DFT-HSE06 predicts that La8CrV7O32 [P1] has a formation enthalpy of -3.06 eV per atom. DFT-r2SCAN predicts that Mn3Si [Fm-3m] has a formation enthalpy of -0.20 eV per atom. When it is measured, the formation enthalpy is -103 kJ/mol (298 K). DFT-PBEsol predicts that YGG (YGG) has a formation enthalpy of -2.64 eV per atom. r²SCANh gives Mg7HgCd16S24 [Pm] a formation enthalpy of -1.06 eV per atom. DFT-r2SCAN gives VSbO4 (vanadium antimonate) [Pbcn] a formation enthalpy of -2.01 eV per atom. DFT-r2SCAN predicts that Zr2NiGa3 [Cm] has a formation enthalpy of -0.65 eV per atom. DFT-r2SCAN predicts that Zr3Co8In [P3m1] has a formation enthalpy of -0.19 eV per atom. DFT-r2SCAN gives Fe2Ir3 [R-3m] a formation enthalpy of -0.08 eV per atom. DFT-r2SCAN predicts that TiNb3Ni12 [Pmm2] has a formation enthalpy of -0.31 eV per atom. HSE06+D3 predicts that CdInAsS [R3m] has a formation enthalpy of -0.49 eV per atom. r²SCANh predicts that Ba7MgSn12O32 [Cm] has a formation enthalpy of -2.24 eV per atom. DFT-r2SCAN predicts that ScTiP [Pnma] has a formation enthalpy of -1.22 eV per atom. DFT-r2SCAN predicts that Ba4PdO6 [R-3c] has a formation enthalpy of -2.32 eV per atom. r²SCAN+rVV10 predicts that dimorphite (tetraarsenic trisulfide) [Pnma] has a formation enthalpy of -0.12 eV per atom. DFT-r2SCAN predicts that ErFe3Co2 [P6/mmm] has a formation enthalpy of -0.12 eV per atom. r²SCAN+rVV10 gives La4Pb2Bi [I-42d] a formation enthalpy of -0.94 eV per atom. DFT-r2SCAN gives FeN2 [Pnnm] a formation enthalpy of 0.16 eV per atom. DFT-r2SCAN predicts that Ho6Ni6In6H [P-6] (without spin polarization) has a formation enthalpy of -0.58 eV per atom. rev-vdW-DF2 predicts that Nb3SeI3Br4 [P3m1] has a formation enthalpy of -0.83 eV per atom. r²SCANh gives Mg8Cd15SiS24 [P1] a formation enthalpy of -1.06 eV per atom. DFT-HSE06 predicts that tetragonal TlInSe2 [I4/mcm] has a formation enthalpy of -0.62 eV per atom. DFT-r2SCAN gives AcPtI [P-3m1] a formation enthalpy of -1.49 eV per atom. DFT-r2SCAN gives Ni47PdCu16 [I4/mmm] a formation enthalpy of 0.05 eV per atom. r²SCANh gives TlY17Ir6O36 [P1] (without spin polarization) a formation enthalpy of -2.95 eV per atom. DFT-HSE06 gives Mg6TiO8 [Fm-3m] a formation enthalpy of -2.87 eV per atom. DFT-r2SCAN gives La5Ni2Al3 [Cmcm] a formation enthalpy of -0.42 eV per atom. DFT-HSE06 gives LiInSe2 [Pna21] a formation enthalpy of -1.01 eV per atom. r²SCAN+U+rVV10 predicts that Mo7TeBr16Cl8 [Cm] has a formation enthalpy of -0.88 eV per atom. DFT-HSE06 predicts that Mg2Si2Sb3P [C2] has a formation enthalpy of -0.19 eV per atom. r²SCAN+rVV10 predicts that (H3O)4HfWF12 [C2/m] has a formation enthalpy of -2.01 eV per atom. DFT-r2SCAN gives Pt [Fm-3m] a formation enthalpy of 0.00 eV per atom. DFT-r2SCAN predicts that CaAc2S4 [I-42d] has a formation enthalpy of -2.49 eV per atom.